First-principles data

Task: estimate the r2SCAN+rVV10 result for Mo(110)-(2×1)-O (0.5 ML, threefold hollow sites) after adsorption of 3.6 F atoms/nm² (1.12 nm² slab cell) (remark: from a provisional projection).
Answer: mean ICOHP of the intact back bonds to Mo, O before the modification (surface Mo bonded to 1 F of the added atoms) -2.37 eV and mean ICOHP of the intact back bonds to Mo, O after the modification (surface Mo bonded to 1 F of the added atoms) -2.30 eV